Formula  Space group  Case  Theory  Remark  Result
VNb2C2  R-3m  -  LDA  -  density of states within about 0.2 eV of the Fermi level 0.450 states/eV per atom
ReB2  R-3m  -0.8% biaxial strain in the (10-10) plane  PBEsol  -  density of states within about 0.2 eV of the Fermi level 0.271 states/eV per atom; energy relative to the unstrained cell 2.625 meV/atom; mean in-plane stress, positive in tension -6.027 GPa
Ta3Cu  Cmmm  -  r²SCAN  -  density of states within about 0.2 eV of the Fermi level 0.854 states/eV per atom; mean Fermi velocity 4.254 10⁵ m/s; shear modulus (Hill average) 56.42 GPa; Young's modulus (Hill average) 154.2 GPa; Poisson's ratio (Hill average) 0.366; longitudinal speed of sound in a polycrystal 4.195 km/s
PtZn3  I4/mmm  -  r2SCAN+SOC  -  density of states within about 0.2 eV of the Fermi level 0.215 states/eV per atom; mean Fermi velocity 9.715 10⁵ m/s
YWO4  Cmmm  -3% biaxial strain in the (001) plane  AM05  -  density of states within about 0.2 eV of the Fermi level 0.395 states/eV per atom
Ti3NbAl4  C2  -  LDA  doubtful: the average over energy may be far from the value at the Fermi level itself, and can even change the other way  density of states within about 0.2 eV of the Fermi level 0.814 states/eV per atom
MoPt2Se4Te2  C2/m  -  optPBE-vdW  -  density of states within about 0.2 eV of the Fermi level 0.386 states/eV per atom; spin polarisation near the Fermi level 50.67 %; largest spin moment on one atom 1.840 μB
P2Sb2S3  R-3m  -  rVV10  -  density of states within about 0.2 eV of the Fermi level 0.258 states/eV per atom
VNi2  Cmcm  -  r2SCAN+rVV10  -  density of states within about 0.2 eV of the Fermi level 0.678 states/eV per atom; spin polarisation near the Fermi level 0.26 %; largest spin moment on one atom 0.501 μB
Ru4Zn2AlGe  P4/mmm  -  r²SCAN  -  density of states within about 0.2 eV of the Fermi level 1.002 states/eV per atom
Pd2Cu  P63/mmc  -  AM05  -  density of states within about 0.2 eV of the Fermi level 1.060 states/eV per atom
Au4Ga3  I4/mmm  on the lattice of Au4Al3  r²SCAN  -  density of states within about 0.2 eV of the Fermi level 0.218 states/eV per atom
Ca2Li3Ga  Cm  on the lattice of Ca2Au3Ga  BEEF-vdW  -  density of states within about 0.2 eV of the Fermi level 0.702 states/eV per atom
C54 TiGe2  Fddd  -  LDA  -  density of states within about 0.2 eV of the Fermi level 0.374 states/eV per atom
ZrHfNbN3  P3m1  -1.5% biaxial strain in the (0001) plane  r²SCAN  -  density of states within about 0.2 eV of the Fermi level 0.333 states/eV per atom; energy relative to the unstrained cell 7.705 meV/atom; mean in-plane stress, positive in tension -7.249 GPa
YScHf  I4mm  -  rVV10  -  density of states within about 0.2 eV of the Fermi level 1.526 states/eV per atom; mean Fermi velocity 2.273 10⁵ m/s
LuSc2S4  C2/m  -  PBEsol  -  density of states within about 0.2 eV of the Fermi level 0.276 states/eV per atom
TiCu2Sb  P4/mmm  -  BLYP  -  density of states within about 0.2 eV of the Fermi level 0.539 states/eV per atom; mean Fermi velocity 3.916 10⁵ m/s
Zr2CuH2  I4/mmm  -  PBEsol  -  density of states within about 0.2 eV of the Fermi level 0.691 states/eV per atom; Drude plasma energy (mean over directions) 4.001 eV; Drude plasma energy (in the basal plane) 4.155 eV; Drude plasma energy (along c) 3.673 eV; resistivity times mean free path, ρλ (mean over directions) 10.25 10⁻¹⁶ Ω m²; resistivity times mean free path, ρλ (in the basal plane) 9.415 10⁻¹⁶ Ω m²
Pd7Cd  Fm-3m  -  MS-B86bl  -  density of states within about 0.2 eV of the Fermi level 1.427 states/eV per atom
Sn3Ge3Si2  P3m1  -  LDA  -  density of states within about 0.2 eV of the Fermi level 0.056 states/eV per atom; shear modulus (Hill average) 41.45 GPa; Young's modulus (Hill average) 102.2 GPa; elastic constant C11 122.5 GPa; elastic constant C12 40.06 GPa; elastic constant C13 26.40 GPa
In2NAs  P3m1  -1.5% biaxial strain in the (10-10) plane  r²SCAN  -  density of states within about 0.2 eV of the Fermi level 0.142 states/eV per atom; Drude plasma energy (mean over directions) 1.955 eV; resistivity times mean free path, ρλ (mean over directions) 59.36 10⁻¹⁶ Ω m²; energy relative to the unstrained cell 4.052 meV/atom; mean in-plane stress, positive in tension -1.977 GPa
TiCu2Al  Fm-3m  +2% biaxial strain in the (110) plane, other dimensions held  HSE06  -  density of states within about 0.2 eV of the Fermi level 0.345 states/eV per atom; mean Fermi velocity 6.341 10⁵ m/s; energy relative to the unstrained cell 10.75 meV/atom; mean in-plane stress, positive in tension 6.005 GPa
Y3CoZn2  P4/mmm  -  HSE06  -  density of states within about 0.2 eV of the Fermi level 0.530 states/eV per atom; spin polarisation near the Fermi level -4.06 %; shear modulus (Hill average) 40.60 GPa; Young's modulus (Hill average) 100.1 GPa; elastic constant C11 105.4 GPa; elastic constant C12 37.70 GPa
Ni6BSn2  Fm-3m  -  GAM  -  density of states within about 0.2 eV of the Fermi level 0.632 states/eV per atom; shear modulus (Hill average) 69.61 GPa; Young's modulus (Hill average) 182.2 GPa; elastic constant C11 230.7 GPa; elastic constant C12 122.7 GPa; elastic constant C44 82.52 GPa
Hf2ZrN2  R-3m  -  OFR2  -  density of states within about 0.2 eV of the Fermi level 0.335 states/eV per atom
Ir4PdPt3  I4/mmm  -  HSEsol  -  density of states within about 0.2 eV of the Fermi level 0.906 states/eV per atom
GeNb3C3Sn  Pmm2  +0.5% biaxial strain in the (001) plane  rVV10  -  density of states within about 0.2 eV of the Fermi level 0.501 states/eV per atom; energy relative to the unstrained cell 0.294 meV/atom; mean in-plane stress, positive in tension 0.608 GPa
VCu3  Pm-3m  on the lattice of VIr3  r²SCAN  -  density of states within about 0.2 eV of the Fermi level 0.557 states/eV per atom; mean Fermi velocity 3.852 10⁵ m/s; spin polarisation near the Fermi level 3.33 %; largest spin moment on one atom 2.525 μB
Pt2Te  P63/mmc  -  rev-vdW-DF2  -  density of states within about 0.2 eV of the Fermi level 0.532 states/eV per atom
Ta2Pt2In  I4/mmm  -  r2SCAN+SOC  -  density of states within about 0.2 eV of the Fermi level 0.358 states/eV per atom
Sn2SiGe3  Cm  -  PBEsol+SOC  -  density of states within about 0.2 eV of the Fermi level 0.031 states/eV per atom